{"formula": "B3PAsSb", "sg": "P3m1", "xc": "LDA", "bulk modulus K [GPa]": 138}
{"formula": "Al3PAsSb", "sg": "P3m1", "case": "on the lattice of Ga3PAsSb", "xc": "PBE", "min. optical phonon freq. at Γ (imag. as negative) [cm⁻¹]": 55.90}